DFT results

We ran HSE on CaNaAs (F$\bar{4}$3m) and found that its calculated energy band gap is 2.31 eV.
When Al$_8$Au$_2$PdZnY$_4$ (Cm) (-3% uniaxial strain parallel to [001]) is calculated with r²SCAN, the calculated energy band gap is 0.00 eV.
We ran HSE12s on Ti4Zr4CN (C2/m) and found that its calculated energy band gap is 0.00 eV.
When cubic perovskite TaSrO$_3$ is calculated with HSE, the calculated energy band gap is 0.00 eV.
We ran GGA-PBEsol on C$_{17}$Fe$_5$PdO$_{16}$ (P$\bar{1}$) and found that its calculated energy band gap is 1.71 eV.
When Mo5Co3Ni2 (Cm) (at 10 GPa) is calculated with HSE, the calculated energy band gap is 0.00 eV.
We ran HSE on WUN$_4$ (P4/mmm) (+1.5% equibiaxial strain in (001), other strain components zero) and found that its calculated energy band gap is 0.00 eV.
When bismuthinite (Bi$_2$S$_3$) (-1% uniaxial strain parallel to [001]) is calculated with M06, the calculated energy band gap is 2.81 eV. When unstrained Bi2S3 (Pnma) is measured, the band gap is 1.3 eV (298 K).
When ordered Rb$_{0.5}$Na$_{2.5}$As (Immm) (+1% equibiaxial strain in (010), other strain components zero) is calculated with PBE0, the calculated energy band gap is 0.89 eV.
We ran HSE06+D3(BJ) on SbH3 (Ama2) and found that its calculated energy band gap is 3.41 eV.
We ran DD-RSH-CAM on C10H10Cl2HgN6O2 (P-1) (at 1.5 GPa) and found that its calculated energy band gap is 5.13 eV.
We ran HSE on Zn$_8$Pt (I4/mmm) (in the unit cell of PtAu$_8$) and found that its calculated energy band gap is 0.00 eV.
We ran rVV10 on W$_3$NbSe$_7$Te (P3m1) (-1.5% uniaxial strain parallel to [1$\bar{1}$00]) and found that its calculated energy band gap is 0.00 eV.
When MnFe2 (Fmmm) (-0.8% biaxial strain in the (001) plane) is calculated with GGA-PBEsol, the calculated energy band gap is 0.00 eV.
We ran HSE on CsSbH (C2/m) and found that its calculated energy band gap is 0.97 eV.
We ran DD-r2SCANH on GaAlS$_2$Se (Cmc2$_1$) (+1.6% equibiaxial strain in (010), other strain components zero) and found that its calculated energy band gap is 3.57 eV.